Computed values

Formula  Symmetry  Case  measured  Functional  Remark  Result
Nb2VTiS8  P-3m1  -  -  HSE06+D3(BJ)  doubtful: it includes the strain energy of another functional's geometry  formation energy -1.27 eV/atom
AlIn2Se4  I-4  -  -  PBEsol  -  V/N 28.4 Å³ per atom
RuBe4Ge  F-43m  -  -  SCAN  -  V/N 9.5 Å³ per atom
GdKTe2  R-3m  -  -  PBEsol  -  formation energy -1.40 eV/atom
W2N  P42/mnm  -  -  mBEEF  -  V/N 12.2 Å³ per atom
WMo3Se3Te5  P3m1  -  -  r²SCAN+rVV10  doubtful: it includes the strain energy of another functional's geometry  formation energy -0.38 eV/atom
YbOCl  R-3m  -  -  B3LYP  4f levels left out  calculated band gap 6.44 eV
Cd3HgS2Se2  R3m  +0.8% biaxial strain in the (11-20) plane  -  HSE06  -  out-of-plane strain normal to (11-20) -0.752 %
Al7P6Sb  Cm  ε = +1.5% along [010], all other strain components zero  -  HSE06  -  calculated band gap 1.34 eV
SnGd4PTe2  Imma  C2/m atomic arrangement with 46% mixed pairs  -  r2SCAN  -  formation energy -1.47 eV/atom
Heusler MnCo2Si  Fm-3m  +1% biaxial strain in the (111) plane  unstrained MnCo2Si (L21, Fm-3m): ordered moment 3.6 μB (for Mn)  PBEsol  -  average DOS within approximately ±0.2 eV of the Fermi level 0.306 states/eV per atom; average Fermi velocity 5.130 10⁵ m/s; DOS spin polarization near EF 98.32 %; highest spin magnetic moment among all atomic sites 2.951 Bohr magnetons; energy difference ΔE with respect to the unstrained lattice 3.322 meV per atom; mean biaxial stress (tension positive) 4.924 GPa
ScYC3N6  Cm  -  -  mBJ  -  strong-absorption edge at α = 10 × 10⁴ cm⁻¹ 3.913 eV; optical reflectance for 589 nm light 14.60 %; refractive index at a wavelength of 589 nm 2.237; Im(ñ) at 589 nm 0.000; refractive index at a wavelength of 193 nm 1.830; Im(ñ) at 193 nm 1.054
Sn7Au2Ca  I4/mmm  +1.5% [001] uniaxial strain  -  HSE06  -  calculated band gap 0.00 eV
PdCo3Fe  P2_1/m  -  -  EAM (force field)  -  wavenumber of the lowest-lying optical phonon at the Brillouin zone centre (negative if imaginary) 115.2 cm-1
Ge2HfSiO8  Pmmm  -  -  PBEsol  -  formation energy -2.32 eV/atom
YTeS  Cm  on the lattice of YSeS  -  HSE06  -  calculated minimum vertical band gap 2.097 eV